Computed values

At the ωB97M(2)//PBE0-D3(BJ) level, the gas-phase reaction SiF2(CH3)2 → SiF2CH3 + CH3 shows an enthalpy of reaction at 298 K of 415.1 kJ/mol.
At the PBEsol level, polar orthorhombic (Pca21) HfO2 with Tm on 12.5% of the cation sites and compensating vacancies on 3.12% of the O sites (mechanically free, single Hf28Tm4O62 SQS, monodomain, long axis as 1, polarization as 3, sign of P taken from the fluorite reference) (remark: not checked against measurements) shows an elastic stiffness constant C11 of 334 GPa, an elastic stiffness constant C22 of 374 GPa, an elastic stiffness constant C33 of 378 GPa, an elastic stiffness constant C23 of 131 GPa, an elastic stiffness constant C13 of 114 GPa and an elastic stiffness constant C12 of 145 GPa.
According to r2SCAN, Mn on Ir's site at the top of the slip by 1/6[11-2] on (111) in Ir (space group Fm-3m) (remark: not checked against measurements) has a segregation energy at the site closest to the fault plane (negative = bound) of -0.101 eV and a Δγ per 1% of sites (dilute random solution estimate) of -6.5 mJ/m².
According to r2SCAN+rVV10, W_3 cluster on monolayer MoTe2 (not reacted with the substrate) (remark: this method missed its lab check; the flat form isn't level) has an energy of the heaped or upright form less the flat-lying form of 0.22 eV.
At the r2SCAN+SOC + Boltzmann transport with a constant mean free path level, LuB2C (space group No. 55) (r2SCAN-optimized geometry with lattice parameters c < a < b) (remark: the same calculation in r2SCAN missed its lab check; so anisotropic that a polycrystal's value can lie far from the mean) shows an ordinary RH at 295 K (H ∥ a, low-field limit, negative if electron-like) of -1.11 ×10⁻¹⁰ m³/C, a low-field ordinary Hall constant at 295 K for a field applied along the b direction (positive if hole-like) of -0.043 ×10⁻¹⁰ m³/C, a weak-field ordinary Hall constant at 295 K for a c-axis field (positive if hole-like) of 1.19 ×10⁻¹⁰ m³/C and an ordinary Hall coefficient R0 in the weak-field limit at 295 K, averaged over directions (negative for electron-like carriers) of 0.012 ×10⁻¹⁰ m³/C.
According to r2SCAN with HSE06 band edges, Ta on Ga's site in beta-Ga2O3 (space group C2/m) (on the 4i site with 6 O neighbours at a mean 2.00 Å) (remark: a lower state may be missing; a further charge may be stable) has a highest stable charge state of 2 e and a lower limit of the stable charge states of 0.00 e.
According to r2SCAN+rVV10, a surface Mo atom (bonded to 10 Mo, and to 2 Si of the adsorbate; level with the adsorbate-free surface's top heavy atom) beside reacted Si2Cl6 (split into 2 × ClSi (on Mo) and 4 × Cl (on Mo)) on bare Mo(110) (coverage 0.89 per nm²) (remark: other products may be lower) has a lower end of the Mo–Mo bond-length range of 2.65 angstrom, a length of the longest molybdenum–molybdenum bond of 3.20 angstrom, a minimum Mo–Si bond distance to the adsorbed species of 2.39 angstrom and a Mo-Si bond length to adsorbate (max) of 2.43 angstrom.
At the r2SCAN+rVV10 level, one CO2 molecule in a-Si4O5N2 (at one cell's bottleneck, in a ring of 7 Si, 3 N and 4 O atoms, centred 2.2 Å from the nearest atom of the undisturbed glass, closest contact O to O 2.42 Å, at the transition state) (remark: a learned potential made the glass; for the intact gas, which may also react with the glass) shows a highest harmonic normal-mode frequency of the gas species with the glass network fixed of 2420 cm^-1, a 2nd largest harmonic wavenumber of the guest species with the host immobilized of 1350 cm^-1, a rigid-host harmonic frequency ω of guest mode 3 (in descending order of frequency) of 610 cm^-1, a 4th highest harmonic eigenfrequency of the guest with the glass immobilised of 530 cm^-1, a 5th highest harmonic eigenfrequency of the guest with the glass immobilised of 350 cm^-1 and a 6th highest harmonic eigenfrequency of the guest with the glass immobilised of 340 cm^-1.